tetragonal (P4mm) PbZr0.5Ti0.5O3(001) sandwiched between short-circuited Au(001) electrodes, 16 cation planes thick, ending in (Zr,Ti)O2 below and PbO above, ordered alloy, fcc Au strained to fit the film, abrupt single-domain model, polarized away from the top interface / HSE06 band edges on the r2SCAN+rVV10 line-up (remark: this method missed its lab check; sensitive to the k-mesh) / electron barrier Φe at the interface with negative bound polarization charge 2.64 eV / Φn (P pointing toward the interface) 1.02 eV / hole Schottky barrier height with polarization pointing away from the interface 0.92 eV / p-type Schottky barrier with polarisation pointing towards the interface 2.53 eV
short-circuited Mo(110)/ZrO2(001)/Mo(110) capacitor with a polar Pca2_1 film, monodomain film of 10 cation layers, body-centered cubic molybdenum strained to match it, abrupt interfaces, cubic fluorite as the nonpolar reference / LDA on r2SCAN+rVV10 geometries (remark: the same calculation in HSE06 missed its lab check) / electron barrier Φe at the interface with negative bound polarization charge 1.16 eV / Φn (P pointing toward the interface) 1.13 eV / hole Schottky barrier height with polarization pointing away from the interface 2.64 eV / p-type Schottky barrier with polarisation pointing towards the interface 2.67 eV
(001)-oriented SrRuO3/P4mm-PbTiO3/SrRuO3 heterostructure with RuO2-terminated electrodes under short-circuit boundary conditions, film of 17 cation layers ending in PbO, SrRuO3 (cubic perovskite) electrodes matched to the film's in-plane lattice, ideal abrupt monodomain model, Ca substituted for every terminal cation at the top interface, polarized away from the bottom interface / PBEsol on r2SCAN+rVV10 geometries (remark: the same calculation in HSE06 missed its lab check; sensitive to spin; a band edge is near the Fermi level in r2SCAN+rVV10, so carriers may spill into the film) / electron barrier Φe at the interface with negative bound polarization charge 0.98 eV / Φn (P pointing toward the interface) -0.15 eV / hole Schottky barrier height with polarization pointing away from the interface 0.63 eV / p-type Schottky barrier with polarisation pointing towards the interface 1.76 eV
shorted Pt(110)/t-ZrO2(100) (P42/nmc)/Pt(110) capacitor, 8 cation planes, same lattice as the polar phase, pseudocubic indices, fourfold axis parallel to the film plane along the polar phase's long axis, fcc Pt electrodes strained onto the film, abrupt monodomain / TASK on r2SCAN+rVV10 geometries (remark: the same calculation in HSE06 missed its lab check; the electrode is strained by up to 5.3%; an electrode reconstructed) / conduction band offset from the electrode Fermi level, mean of both interfaces 2.29 eV / hole barrier height averaged over both interfaces 3.00 eV